Computed values

| formula | space group | system | functional | remark | result |
|---|---|---|---|---|---|
| hexagonal close-packed Al | - | - | PBE | - | DOS near EF (about ±0.4 eV) 0.410 states/eV per atom |
| In3GaN2As2 | P-4m2, no. 115 | - | PBEsol | - | DOS near EF (about ±0.4 eV) 0.177 states/eV per atom |
| FePd3Cu3Al | P-4m2, no. 115 | - | PBE | - | DOS near EF (about ±0.4 eV) 0.591 states/eV per atom; spin polarisation of the electronic states near the Fermi level -56.22 %; maximum local spin moment 3.017 Bohr magnetons |
| YLuAsBi | R3m, no. 160 | point defect S_Bi, doped with 25% sulfur | PBEsol | - | DOS near EF (about ±0.4 eV) 0.228 states/eV per atom |
| AgIn3 | P63/mmc, no. 194 | point defect Ni_Ag, on 1 of 6 sublattice sites | r2SCAN | - | DOS near EF (about ±0.4 eV) 0.408 states/eV per atom |
| LuNi2B2C | I4/mmm, no. 139 | point defect S_B, on 1 of 10 sublattice sites | PBE | - | DOS near EF (about ±0.4 eV) 0.408 states/eV per atom |
| TaNb3C3 | R3m, no. 160 | vanadium-on-Ta substitution, on 1 of 4 sublattice sites | PBE | - | DOS near EF (about ±0.4 eV) 0.411 states/eV per atom |
| rocksalt EuS | Fm-3m, no. 225 | - | PBE+U | - | DOS near EF (about ±0.4 eV) 0.157 states/eV per atom; spin polarisation of the electronic states near the Fermi level 89.24 %; maximum local spin moment 6.842 Bohr magnetons |
| Nb2VSi6 | C222 | - | r2SCAN+SOC | - | DOS near EF (about ±0.4 eV) 0.347 states/eV per atom |
| VSiC2 | P3m1 | neutral V vacancy (site 1 of 2), 32-atom cell | PBEsol | doubtful: the average over energy may be far from the value at the Fermi level itself, and can even change the other way | DOS near EF (about ±0.4 eV) 0.398 states/eV per atom |
| Pd6GeSi2 | P31m | - | PBE | - | DOS near EF (about ±0.4 eV) 0.214 states/eV per atom |
| HfSeTe | P-6m2, no. 187 | point defect Sb_Hf (next to 6 Se), doped with 25% antimony and biaxially strained by -0.5% in the (0001) plane | rev-vdW-DF2 | - | DOS near EF (about ±0.4 eV) 0.567 states/eV per atom |
| Ba2ZrRuO6 | C2/m | - | LDA | - | DOS near EF (about ±0.4 eV) 0.375 states/eV per atom; spin polarisation of the electronic states near the Fermi level -10.73 %; maximum local spin moment 0.842 Bohr magnetons |
| IrCo2 | Immm, no. 71 | neutral point defect V_Co, biaxial ε∥ = +4.5% on (010), 24 atoms/cell | PBE | - | DOS near EF (about ±0.4 eV) 1.591 states/eV per atom; spin polarisation of the electronic states near the Fermi level -2.21 %; net μ_spin per cell 1.98 Bohr magnetons; maximum local spin moment 1.563 Bohr magnetons |
| CSi3 | P3m1, no. 156 | neutral point defect V_Si (next to 3 C), 36-atom host supercell | r2SCAN+D4 | - | DOS near EF (about ±0.4 eV) 0.115 states/eV per atom |
| RuWO5 | Amm2 | N substituting for O (next to 2 W), 10% N | PBE | - | DOS near EF (about ±0.4 eV) 0.286 states/eV per atom |
| W2Mo2Se3Te5 | Pm, no. 6 | point defect Sb_Te (site 3 of 5), doped with 20% antimony | optB88-vdW | - | DOS near EF (about ±0.4 eV) 0.397 states/eV per atom |
| Ta2Nb3TiC6 | Pm, no. 6 | - | revPBE | - | DOS near EF (about ±0.4 eV) 0.343 states/eV per atom |
| RuFeCl6 | P-31m | - | rev-vdW-DF2 | - | DOS near EF (about ±0.4 eV) 0.807 states/eV per atom; spin polarisation of the electronic states near the Fermi level 0.11 %; maximum local spin moment 3.541 Bohr magnetons |
| CsCl-type RuAl | - | neutral point defect N_i, 32-atom host supercell | r2SCAN | doubtful | DOS near EF (about ±0.4 eV) 0.626 states/eV per atom |
| InGaBAs3 | P3m1, no. 156 | neutral point defect Ga_In, 24-atom host supercell | PBE | - | DOS near EF (about ±0.4 eV) 0.063 states/eV per atom |
| MoCoNi3Si7 | R3m, no. 160 | neutral point defect Mo_Si (site 7 of 7), 36-atom host supercell | LDA | - | DOS near EF (about ±0.4 eV) 0.460 states/eV per atom |
| TiGeSi | F222, no. 22 | point defect Al_Ge, on 1 of 12 sublattice sites | LDA | - | DOS near EF (about ±0.4 eV) 0.400 states/eV per atom |
| TaNb4N5 | Amm2 | - | LDA | - | DOS near EF (about ±0.4 eV) 0.150 states/eV per atom |
| orthorhombic PtSi | - | point defect Ga_Pt, on 1 of 16 sublattice sites | PBE | - | DOS near EF (about ±0.4 eV) 0.284 states/eV per atom |
| NbW4 | I4/mmm, no. 139 | neutral point defect V_W (next to 8 W), 25-atom host supercell | PBEsol | - | DOS near EF (about ±0.4 eV) 0.581 states/eV per atom |
| rocksalt NbC | - | point defect Zr_Nb, on 1 of 16 sublattice sites | PBEsol | - | DOS near EF (about ±0.4 eV) 0.357 states/eV per atom |
| MoReS4 | - | sheet | PBEsol | - | DOS near EF (about ±0.4 eV) 0.410 states/eV per atom |
| Ag5CuSn2 | Pm, no. 6 | - | PBE | - | DOS near EF (about ±0.4 eV) 0.261 states/eV per atom |
| CoNiSi4 | P4/mmm, no. 123 | - | RPBE | - | DOS near EF (about ±0.4 eV) 0.197 states/eV per atom |
| beta1-NiZn | - | point defect Fe_Ni, doped with 6.25% iron | PBEsol | - | DOS near EF (about ±0.4 eV) 0.438 states/eV per atom; spin polarisation of the electronic states near the Fermi level -17.08 %; net μ_spin per cell 1.752 Bohr magnetons; maximum local spin moment 2.056 Bohr magnetons |
| InPb3Al8 | P-3m1 | - | PBE | - | DOS near EF (about ±0.4 eV) 0.475 states/eV per atom |